Computed values

Mg<sub>3</sub>TeO<sub>6</sub> (magnesium orthotellurate) in R-3, no. 148 by r2SCAN (on a learned potential's structures, which DFT didn't relax again where its forces were small, with any size correction from that potential's own relaxations) → diffusion barrier of oxygen vacancies along the easiest route 1.75 eV
inverse spinel nickel aluminate in Imma, no. 74, ion: O, by: vacancy, directions: 1 by r2SCAN+U (on a learned potential's structures, which DFT didn't relax again where its forces were small, with any size correction from that potential's own relaxations) (remark: here with no correction for the supercell's size) → diffusion barrier of oxygen vacancies along the easiest route 1.54 eV
KNa<sub>2</sub>SbO<sub>4</sub> in P2/c, no. 13, ion: O, by: vacancy, directions: 1 by PBEsol (on a learned potential's structures, which DFT didn't relax again where its forces were small, with any size correction from that potential's own relaxations) (remark: here with no correction for the supercell's size) → diffusion barrier of oxygen vacancies along the easiest route 0.64 eV
Sn<sub>5</sub>O<sub>8</sub> in Pca2<sub>1</sub>, no. 29, ion: O, by: vacancy, directions: 1 by r2SCAN+rVV10 (on a learned potential's structures, which DFT didn't relax again where its forces were small, with any size correction from that potential's own relaxations) (remark: here with no correction for the supercell's size) → diffusion barrier of oxygen vacancies along the easiest route 0.30 eV
Sn<sub>3</sub>O<sub>4</sub> (tritin tetroxide) in P2<sub>1</sub>/c, no. 14 by r2SCAN+rVV10 (on a learned potential's structures, which DFT didn't relax again where its forces were small, with any size correction from that potential's own relaxations) → diffusion barrier of oxygen vacancies along the easiest route 0.75 eV
TiO(TeO3) in Pnma, ion: O, by: vacancy, directions: 1 by r2SCAN+D4 (on a learned potential's structures, which DFT didn't relax again where its forces were small, with any size correction from that potential's own relaxations) → diffusion barrier of oxygen vacancies along the easiest route 0.70 eV
theta-alumina, ion: O, by: vacancy, directions: 1 by r2SCAN (on a learned potential's structures, which DFT didn't relax again where its forces were small, with any size correction from that potential's own relaxations) → diffusion barrier of oxygen vacancies along the easiest route 1.70 eV
mullite-type Bi<sub>2</sub>Fe<sub>4</sub>O<sub>9</sub> by r2SCAN+U (on a learned potential's structures, which DFT didn't relax again where its forces were small, with any size correction from that potential's own relaxations) (remark: here with no correction for the supercell's size) → diffusion barrier of oxygen vacancies along the easiest route 1.29 eV